{"formula": "a-InGaZnO4", "case": "Zn atom (bonded to 4 O; 2.98 Å from the defect) at interstitial H (charge -1; as a hydroxyl; nearest metals Ga at 2.5 Å, Ga at 2.5 Å, Zn at 2.6 Å, Zn at 3.0 Å and In at 3.3 Å)", "xc": "r²SCAN", "remark": "such values missed their lab check; a learned potential made the glass; it may ionize in a larger cell; metals trap two of the electrons, and in HSE06 such forms are almost never as stable as charge +1; includes a lasting rearrangement of the glass", "⁶⁷Zn quadrupolar coupling constant C_Q [MHz]": 16.5, "ηQ": 0.56}
{"formula": "amorphous indium gallium zinc oxide with an atomic ratio of In:Ga:Zn = 1:1:4", "case": "Zn atom (bonded to 5 O; to 4 O without the defect; 2.40 Å from the defect) at interstitial H (charge -1; as a hydroxyl; nearest metals Zn at 2.4 Å, Zn at 2.5 Å, Ga at 2.5 Å, Ga at 2.8 Å and In at 3.2 Å)", "xc": "HSE06 on r2SCAN geometries", "remark": "such values missed their lab check; a learned potential made the glass; it may ionize in a larger cell; metals trap two of the electrons, and in HSE06 such forms are almost never as stable as charge +1; includes a lasting rearrangement of the glass", "⁶⁷Zn quadrupolar coupling constant C_Q [MHz]": 11.6}